Compound & Space group & Case & Functional & Remark & Result & measured \\
\hline
ordered In0.2Al0.8P & Cm & - & DFT (r2SCAN) & - & formation energy -0.67 eV atom⁻¹ & - \\
Li2UN2 & P-3m1 & neutral uranium vacancy, simulation box of 30 atoms & AM05+SOC & - & density of electronic states g(E) within roughly 0.4 eV on either side of the Fermi level 0.599 states/eV per atom; total spin moment per cell 4.075 μB; max. atomic spin moment m_s 1.298 μB; maximum absolute local orbital moment 1.549 μB & - \\
RbVP2S7 & C2 & neutral vanadium self-interstitial, 33-atom host supercell, chemical potentials taken from the elemental phases & DFT-PBEsol & doubtful: a label or description may not fit the structure that was computed & E_form -0.70 eV & - \\
wurtzite-kesterite Cu2ZnSiS4 & - & substitutional tellurium on the sulfur site (site 2 of 4), 1 of 16 replaced & r2SCANh & - & computed largest gap near E_F 2.762 eV; computed HOMO-LUMO energy gap ΔE_HL 2.762 eV & undoped Cu2ZnSiS4 (β): optical gap = 3.2 eV (powder, approximate, edge from α/β mixture, diffuse reflectance) \\
Hf2ZrNi & P4/mmm & - & DFT (LDA) & - & density of electronic states g(E) within roughly 0.2 eV on either side of the Fermi level 0.852 states/eV per atom; Fermi velocity averaged over the Fermi surface 3.192 10⁵ m/s & - \\
ZrTiSnS6 & P3m1 & substitutional scandium on the titanium site, 1 of 4 replaced & r2SCAN+D3(BJ) & - & a 3.615 Å; c 17.26 Å; average bond length at the dopant site (6 nearest neighbors) 2.559 Å; relative change in volume per atom 0.165 % & - \\
Cu4ZrS4 & I-42m & - & hybrid DFT (HSE06) & - & computed band gap 2.91 eV & - \\
Pd2Si & P31m & substitutional lithium on the palladium site (4-fold site), 1 of 18 replaced & DFT (r2SCAN) & - & density of electronic states g(E) within roughly 0.4 eV on either side of the Fermi level 0.183 states/eV per atom & - \\
Sr6HfO8 & Fm-3m & - & DFT (r2SCAN) & - & formation energy -3.23 eV atom⁻¹ & - \\
Ca2PtNi3 & R-3m & - & mBEEF & - & density of electronic states g(E) within roughly 0.4 eV on either side of the Fermi level 0.731 states/eV per atom & - \\
Mo2SeTe3 & - & neutral Te vacancy (site 2 of 3) in a sheet, 36-atom cell, from the pure elements & DFT (LDA) & doubtful: it includes the strain energy of another functional's geometry & E_form 1.62 eV & - \\
MgZnPb4Sn4Te10 & Pm & - & PET-OMAD-S (machine-learned potential) & - & compression modulus 42 GPa & - \\
Ba2Nb2O7 & C2/m & - & MACE-MPA-0 (machine-learned potential) & - & V/N 21.2 Å³ per atom & - \\
Zr6Ga2Al & P-62m & (10-10) face, 19.5 Å thin film & DFT (r2SCAN) & - & density of electronic states g(E) within roughly 0.2 eV on either side of the Fermi level 1.249 states/eV per atom & - \\
B2 RhIn & - & substitutional silicon on the indium site, Si doping level: 6.25% & DFT-PBEsol & - & density of electronic states g(E) within roughly 0.4 eV on either side of the Fermi level 0.532 states/eV per atom & - \\
Mg2SiO4 & Fddd & - & DFT (r2SCAN) & - & computed largest gap near E_F 4.974 eV; computed HOMO-LUMO energy gap ΔE_HL 4.974 eV & Mg2SiO4 (forsterite, Pnma): band gap = 8.7 eV (300 K, normal-incidence specular reflectance) \\